Calculated properties

At the rev-vdW-DF2 level, Ta(CH$_3$)$_3$(NH)Cl$_2$* → Ta(CH$_3$)$_2$(NH)Cl$_2$* + CH$_3$* on TaN(10$\bar{1}$1) (ε phase, N-term.) shows a Ta-C separation at the saddle point for the dissociating bond of 2.95 Å, a magnitude of the imaginary frequency at the transition state in the rigid-slab approximation of 78 cm-1, a total net Bader charge of the adsorbed species in the TS geometry of -1.55 e and an E$_{ZPE}$(TS) − E$_{ZPE}$(IS) of -0.02 eV.